First-principles data

[PET-OMat-S (machine-learned potential)] Zr6Al2InN3 (Cmcm): bulk elastic modulus = 130 GPa